Simulation summary

## Cu2SiS2Te (space group Imm2), 16 GPa
r²SCAN results
remark: doubtful
direction-averaged optical dielectric constant: 9.192
directionally averaged long-wavelength refractive index: 3.032

## Co-Sn compound CoSn (space group P2_1/m), using the AuSn cell parameters
HSE results
lowest zone-centre optic mode frequency (negative when imaginary): 23.48 cm-1

## sodium bismuth selenide Na3BiSe4 (space group I-42m)
r²SCAN results
V/N: 33.8 Å³/atom

## MgZr2Rh (space group P4mm), +0.5% uniaxial strain along [110]
HSE results
theoretical band gap: 0.00 eV

## YSi2Ge2 (space group P-3m1)
vdW-DF2 results
N(E) within ~0.2 eV of EF: 0.613 states/eV per atom

## cobalt monoboride (space group P6_3/mmc)
GGA-PBEsol results
N(E) within ~0.2 eV of EF: 0.198 states/eV per atom
mean Fermi speed: 5.224 10⁵ m/s

## hafnium vanadium gallium carbide HfV3Ga2C2 (space group P3m1)
GGA-PBEsol results
V/N: 12.6 Å³/atom

## Hg6S2Te3Se (space group P1)
r²SCAN results
density: 7.694 g cm⁻³
average nearest-neighbor distance: 2.647 Å
a-axis lattice constant: 7.291 Å
lattice parameter b: 7.674 Å
unit-cell edge length c: 7.687 Å
mean nearest-neighbour (NN) distance of selenium for a coordination number of 4: 2.700 Å